When ZnCr2O4 (space group Fd-3m) (+2.4% biaxial strain in the (001) plane) is calculated with MACE-MPA-0 (machine-learned potential) (remark: not the ground state), the lowest ω_opt(Γ) (< 0 if imaginary) is 145.4 cm-1.
When Fe9Nb2Ta (space group P63mc, no. 186) is calculated with DFT-PBE, the enthalpy of formation is -0.12 eV/atom.
We ran DFT-PBEsol on In2NP (space group P3m1, no. 156) (+1.6% axial strain in the [1-100] direction) and found that its a is 3.857 Å, its c-axis lattice parameter is 6.359 Å, its ρ is 5.632 g cm⁻³, its average nearest-neighbor distance is 2.266 Å, its minimum distance from P to its nearest neighbors is 2.457 Å and its largest P–ligand distance in the first coordination shell is 2.551 Å.
We ran DFT-PBEsol on Sn4SeTe3 (space group P4/mmm, no. 123) (ε_biax = -3% in the (001) plane) (remark: doubtful) and found that its strain energy is 27.12 meV/atom.
When Nb4AsP3 (space group Cc, no. 9) (Cc ordering, 50% unlike pairs) is calculated with DFT-PBEsol, the ρ is 7.028 g cm⁻³, the average nearest-neighbor distance is 2.526 Å, the a is 9.475 Å, the b-axis lattice constant is 9.475 Å, the c-axis lattice parameter is 6.154 Å and the cell angle beta (conventional cell) is 112.7 deg.
We ran DFT-PBE on B2 TiCo and found that its net magnetization is 0.45 μB/atom.
We ran DFT-PBE on a sheet of NbSeTe and found that its vacuum work function is 5.17 eV.
We ran DFT-PBEsol on FeMnLi2O4 (space group P2, no. 3) (+1.5% axial strain in the [010] direction) and found that its a is 2.862 Å, its b-axis lattice constant is 5.990 Å, its ρ is 4.496 g cm⁻³, its average nearest-neighbor distance is 1.967 Å, its minimum distance from Fe to its nearest neighbors is 1.912 Å and its ⟨ε_⊥⟩ is -0.456 %.
We ran DFT-PBEsol on Ge5C (space group P3m1, no. 156) and found that its a is 3.767 Å, its c-axis lattice parameter is 9.326 Å, its ρ is 5.437 g cm⁻³ and its average nearest-neighbor distance is 2.222 Å.
When Mo3WSe8 (space group P-6m2, no. 187) is calculated with GFN1-xTB (tight binding) (remark: doubtful: it relaxed to a cell whose proportions differ from the given one's by over 8%), the average volume per atom is 19.7 Å^3/atom.
When Co5Ir3 (space group Cmm2, no. 35) is calculated with DFT-PBEsol, the electronic density of states near the Fermi level (within about 0.2 eV) is 1.403 states/eV per atom, the spin polarization P close to the Fermi level is -9.37 % and the largest local magnetic moment (spin contribution) is 1.405 μ_B.
When Al3GaIn2N6 (space group Cm, no. 8) (+2.4% axial strain in the [100] direction) is calculated with DFT-PBEsol, the CBM effective mass is 0.18 m₀.
When LaSi2 (lanthanum disilicide) (space group P4132, no. 213) is calculated with WC, the average volume per atom is 21.7 Å^3/atom.
When AlInCaO4 (space group R3m, no. 160) is calculated with MACE-MPA-0 (machine-learned potential), the enthalpy of formation is -2.53 eV/atom.
When CdS (space group P63/mmc) is calculated with DFT-PBE, the a is 3.877 Å, the c-axis lattice parameter is 6.477 Å, the ρ is 5.690 g cm⁻³, the average nearest-neighbor distance is 2.763 Å, the minimum distance from Cd to its nearest neighbors is 2.763 Å and the largest Cd–ligand distance in the first coordination shell is 2.763 Å. In experiments on CdS (greenockite, hexagonal, P63mc), the density is 4.82 g/cm³.
We ran DFT-r2SCAN on CdSrAsBr (space group Pmm2, no. 25) and found that its average volume per atom is 31.7 Å^3/atom.
When MnBaP2O8 (space group P-3m1, no. 164) is calculated with PBE+U, the a is 5.150 Å and the c-axis lattice parameter is 7.435 Å.
We ran PET-MAD-S 1.6 (machine-learned potential) on NbVO5 (space group Cm) (-3.6% biaxial strain in the (001) plane) and found that its strain energy is 28.68 meV/atom and its average in-plane stress (tensile positive) is -8.750 GPa.
We ran SevenNet-l3i5 (machine-learned potential) on Ni2PtFe (space group Pmm2, no. 25) and found that its G_Hill is 72.18 GPa, its VRH Young's modulus is 191.3 GPa, its Poisson's ratio (Voigt–Reuss–Hill average) is 0.325, its longitudinal wave velocity of the polycrystalline aggregate is 4.766 km/s, its polycrystalline transverse sound velocity is 2.426 km/s and its Debye characteristic temperature from elastic data is 349.1 K.
We ran DFT-PBEsol on Cd2ZnTe3 (space group I-4m2) (-2% uniaxial strain along [001]) and found that its average volume per atom is 31.9 Å^3/atom.
When Al5P4As (space group R3m, no. 160) is calculated with DFT (LDA), the CBM effective mass is 0.32 m₀.
When PbHgFe4 (space group P-6m2, no. 187) is calculated with DFT (LDA), the electronic density of states near the Fermi level (within about 0.2 eV) is 1.056 states/eV per atom, the spin polarization P close to the Fermi level is -60.02 % and the largest local magnetic moment (spin contribution) is 2.587 μ_B.
We ran GW (G0W0@PBE) on orthorhombic GeS (space group Pnma) (+3.6% biaxial strain in the (100) plane) and found that its calculated E_gap is 1.74 eV. Measurements on unstrained GeS (orthorhombic distorted rocksalt, Pnma) find a band gap of 1.7 eV.
We ran SevenNet-l3i5 (machine-learned potential) on BiTiLaO6 (space group P312, no. 149) and found that its bulk modulus K is 117 GPa.
We ran WC on a sheet of TiCl3 and found that its electronic density of states near the Fermi level (within about 0.2 eV) is 0.858 states/eV per atom, its spin polarization P close to the Fermi level is 100 % and its largest local magnetic moment (spin contribution) is 0.774 μ_B.
We ran PBE+D3(BJ) on ReMo2WSe8 (space group Pmm2, no. 25) and found that its electronic density of states near the Fermi level (within about 0.4 eV) is 0.227 states/eV per atom.
When KLiSnN2 (space group P-4m2) is calculated with PBEsol+D3(BJ), the average volume per atom is 16.4 Å^3/atom.
We ran PET-OMAD-S (machine-learned potential) on HfZr5CN5 (space group P3m1, no. 156) and found that its lowest ω_opt(Γ) (< 0 if imaginary) is 81.65 cm-1.
When Sn3CuO4 (space group P4mm) is calculated with r²SCAN+rVV10, the electronic density of states near the Fermi level (within about 0.2 eV) is 0.099 states/eV per atom, the spin polarization P close to the Fermi level is -43.24 % and the largest local magnetic moment (spin contribution) is 0.579 μ_B.
We ran DFT (LDA) on L12 Cu3Au (space group Pm-3m, no. 221) (remark: without LO-TO splitting) and found that its top zone-centre optical mode is 249 cm-1.
When wurtzite SiGe (space group P63mc, no. 186) (wurtzite input cell) is calculated with DFT-PBE, the average volume per atom is 22.1 Å^3/atom.
We ran DFT-PBEsol on AgLi2HF2 (space group P-3m1, no. 164) and found that its average volume per atom is 10.0 Å^3/atom.